Computed values

According to HSE06, a Ni interstitial defect (Niᵢ) in γ-InSe (remark: a lower state may be missing; this method missed its lab check on levels) has an emission FWHM at 300 K for hole capture in charge state 0 of 0.27 eV.

According to optB88-vdW//rev-vdW-DF2, the surface reaction RhF₆_ads → RhF₅_ads + F_ads on Rh(111) with 6.0 × 10¹⁴ cm⁻² of preadsorbed NH (surface cell area 1.01 nm²) (remark: the same calculation in rev-vdW-DF2 missed its lab check on clean surfaces' barriers; the layer rearranges into a higher form than its reference, and a lower one may exist) has an intrinsic activation energy of the surface step, from the adsorbed reactant of 0.74 eV.

According to LC-ωPBE-D3(BJ)/SMD//B3LYP-D4, the aqueous cleavage of the Si-Si bond of SiH(OSiH3)2-SiH3 (a cluster model of silicon's native oxide) by water (helped by NH3) (3 further explicit waters, etchant at 1 mol/L, associative path) (remark: this method missed its lab check; the change with temperature is unreliable) has a log10 of the per-bond transition state theory rate in s⁻¹ at 80 °C in 1 M etchant of 2.1.

At the PBEsol level, Pca2₁ HfO₂ with Ca on 3.12% and Nb on 6.25% of the cation sites (all stresses relaxed to zero, one SQS model Hf₂₉Nb₂CaO₆₄, homogeneous (not domain-wall) switching with polar and spacer layers swapped) (remark: not checked against measurements) shows an energy of the polarization-reversed state with respect to the starting state, for a fixed dopant arrangement of -0.6 meV per formula unit and a Psp (half the switching charge along c) of 54.7 μC/cm2.

According to r2SCAN-D4/SMD//B3LYP-D4 with no outer waters and a literature proton hydration energy, the reaction [Co(C₂O₄)(H₂O)₄]⁺(aq) ⇌ [Co(C₂O₄)(OH)(H₂O)₃](aq) + H⁺(aq) (ligand, in any protonation state: oxalate) (remark: the same calculation in ωB97M-V/SMD missed its lab check; the method's mean absolute error on like measurements is 4.0 log units) has an ionisation constant pKa at 25 °C of -0.5.

At the B3LYP-D4/C-PCM level, INT2, aqueous Si–N bond cleavage of silicon nitride cluster SiF₃–N(SiH₃)₂ by F⁻ (4 further explicit waters, etchant at 1 mol/L, associative path; at this point: adduct) shows an interatomic distance r(Si-N) for the bond to the departing group of 1.820 Å, a new Si–O bond length of 1.916 Å and a bond angle between the newly attached and departing groups of 89 deg.

At the r2SCAN on HSE06 geometries level, Al on Si's site next to Al on Si's site in Si2N2O (Cmc21) (charge -1, spin 1/2, about C1 symmetry, nucleus: N with 1 Si at 1.73 Å and 2 Al at 1.87 to 1.88 Å, with the most spin) shows a ¹⁴N nuclear quadrupole coupling constant of 5.24 MHz and a spin density integrated over the atom's Voronoi cell of 0.786 electrons.

At the r²SCAN level, an O atom (bonded to 3 In and 1 Ga; 3.42 Å from the defect) at an O vacancy (charge +2; the missing O was bonded to 2 In and 1 Zn; nearest metals Zn at 2.4 Å, Zn at 2.6 Å, In at 2.7 Å, In at 3.0 Å and In at 3.1 Å) in amorphous In-Ga-Zn-O (In:Ga:Zn = 2:1:3) (remark: such values missed their lab check; a learned potential made the glass) shows a ¹⁷O quadrupole coupling C_Q (eQV_zz/h) of -3.65 MHz and an asymmetry parameter η of the electric field gradient tensor of 0.43.

At the r2SCAN ΔSCF on r2SCAN+rVV10 geometries level, a C atom (in CHO2; bonded to H and 2 O) of reacted HCOOH (split into CHO2 (on Y) and H (on O)) on bixbyite-phase Y₂O₃(111) after hydroxylation, with 3.1 OH/nm² in bridging positions (0.52 nm⁻² coverage) (remark: not checked against measurements; other products may be lower) shows an initial-state term of the C 1s core-level binding-energy shift relative to C with one H and 2 O neighbours in gaseous HCOOH of -0.91 eV.

According to BEEF-vdW on rescaled rev-vdW-DF2 geometries, the Nb_Ni substitutional defect 4.4 Å beneath the Ni-terminated (100) surface of δ-Ni₂Si (crystal axes b, a, c in order of increasing length) (remark: the same calculation in rev-vdW-DF2 missed its lab check on pure metals; the clean slab may be magnetic) has a Nb-on-Ni substitutional formation energy E_form with chemical potentials from the elemental solids (Ni ferromagnetic) of 0.81 eV.

According to PBEsol, Sc at the Σ3(111)[11̄0] coherent twin boundary in fcc Cu (1.51 at/nm² of solute) (remark: the same calculation in r2SCAN missed its lab check; the solute's site lies off the boundary plane) has a strongest-binding-site segregation energy, relative to the most stable site in bulk Cu (negative if bound) of 0.05 eV.

At the r²SCAN level, an O atom (bonded to 1 In and 3 Zn; 3.80 Å from the defect) at interstitial H (charge -1; as a hydroxyl; nearest metals Zn at 2.4 Å, In at 2.5 Å, Zn at 2.6 Å, In at 2.7 Å and Zn at 2.7 Å) in amorphous indium zinc oxide with an atomic In:Zn ratio of 1:2 (remark: not checked against measurements; a learned potential made the glass; it may ionize in a larger cell; metals trap two of the electrons, and in HSE06 such forms are almost never as stable as charge +1; without the cell's charged background, about 0.2 eV higher per unit of positive charge; with the core hole its sign may differ) shows an initial-state O 1s core-level binding energy shift relative to the O average in the defect-free film of 0.31 eV and a defect-induced initial-state shift in the O 1s binding energy of the same atom of 0.13 eV.

According to PBEsol, Be-Si codoped zincblende GaN with 12.5% and 12.5% of the cations replaced, respectively (zero stress, one Ga₃₆Be₆Si₆N₄₈ special quasirandom structure (SQS)) (remark: the same calculation in HSE06 missed its lab check) has a calculated band-gap energy (counting any defect levels) of 2.18 eV.

At the LAK + defect scattering theory level, the N–vacancy complex (Nᵢ–Vac_Al) in Al₅W (P6₃22) (Al vacancy on the 2d site) (remark: not checked against measurements; only the initial slope, as a whole at.% may add far less; probably only metastable against splitting into two defects) shows a direction-averaged residual resistivity per atomic percent in the dilute limit of 55.6 μΩ cm per at.%.

According to r²SCAN, Co diffusion along the coincidence interface of Cu(111) with Ta-terminated trigonal Ta2N(0001) (matched at 13:9 surface cells, rotated by 13.9°, Ta2N strained by -1.2% and -1.2%) (remark: this method missed its lab check; an idealized interface) has a migration energy of the Co–vacancy pair on Cu sites along [1̄01] of 1.40 eV and a migration energy of the Co–vacancy pair on Cu sites along [12̄1] of 1.40 eV.

At the PBEsol level, diffusion of the pair of substitutional Sn and a vacancy on Ni sites in bulk MnP-type NiSi (remark: not checked against measurements; the defect's lowest form includes an antisite, and might come apart) shows a migration activation energy of 2.46 eV.

At the rev-vdW-DF2 level, N₂H₄* → 2 NH₂* on Br-precovered Mo(321) (6.3 Br/nm²) (surface cell area 1.11 nm²) (remark: this method missed its lab check on clean surfaces' barriers; any barrier to entering the layer is left out) shows an apparent activation barrier, referenced to the gas-phase reactant of -1.00 eV.

At the PBEsol ΔSCF on r2SCAN+rVV10 geometries level, a C atom (in C4H10AlO; bonded to 3 H and C; one of 2 alike) of the adsorbed product of the step O-AlEt2* + H2O2 → O-AlEt(OEt)* + H2O (earlier: AlEt3 monomer binds at O-H and loses Et as C2H6) on hydroxylated (0001) surface of α-Al₂O₃ with a bridging OH density of 15.3 nm⁻² (0.73 nm⁻² coverage) (remark: not checked against measurements; the product may have lower forms) shows a ΔEB(C 1s) relative to C bound to 3 H and C in the free Al(C2H5)3 molecule of -1.54 eV.

At the r²SCAN level, diffusion of Cl along the Σ3 (112) symmetric tilt grain boundary with a [11̄0] tilt axis in bcc W (remark: this method missed its lab check; metastable, as the host can rebuild around the defect) shows a segregation energy from the energetically most favorable site in bulk tungsten (negative if exothermic) of -0.87 eV.

According to r2SCAN+rVV10, a threefold-coordinated Ge with two Si and one Ge neighbours and an unpaired dangling bond, near SiO₂ on relaxed Si₀.₂₅Ge₀.₇₅(001) (1.4 Å into the Si0.25Ge0.75 from interface 1, total charge 0, reaction: Ge• + NH3 → Ge-NH2 + H) (remark: one path at one site in one model; the released atom ends up bonded, not free; an end point may not be fully relaxed; the products have a lower arrangement; not checked against measurements) has an energy of the final state with respect to the neutral dangling bond plus free NH₃ of 0.73 eV.

According to rev-vdW-DF2 with HSE06 band edges, a Fe interstitial defect (Feᵢ) in polar orthorhombic HfO₂ (Pca2₁) (Δμi = 0 for all elements, relative to the elemental phases) (remark: a lower state may be missing; not checked against measurements) has a formation energy with the Fermi level at midgap of 3.83 eV and a favored charge state for the Fermi level at the gap center of 2 e.

According to LC-ωPBE-D3(BJ)/SMD//B3LYP-D4, the scission of the Si-N bond of SiF₃-NHSiH₃ (a Si3N4 model cluster) by HF₂⁻ in aqueous solution (1 further explicit water, [etchant] = 1 M, associative path, not the lowest found) (remark: this method missed its lab check; rough, as a constrained structure stands in for a saddle; the vibrations don't confirm a saddle; with so few waters the barrier may be far off; ωB97M-V's Si-N barriers are far below those from measured etch rates) has an activation free energy at 25 °C (largest rise from the reactants or any earlier minimum) of 41.8 kJ mol⁻¹.

At the ωB97X-D3(BJ) level, gaseous SiCl3(iPr-amd)⁺ (doublet, cation of: trichloro(N,N'-diisopropylacetamidinato)silane) shows a smallest Cl–Si–N valence angle of 87 deg, a maximum bond angle θ(Cl-Si-N) of 163 deg and a bond angle ∠(N–Si–N) of 64 deg.

At the PBEsol level, tetragonal (P42/nmc) Hf0.5Zr0.5O2 with Sc on 3.12% of the cation sites and H on 1.56% of the anion sites (stress-free, one quasi-random Zr16Hf15ScO63H cell) (remark: not checked against measurements) shows a direction-averaged optical permittivity of 5.40.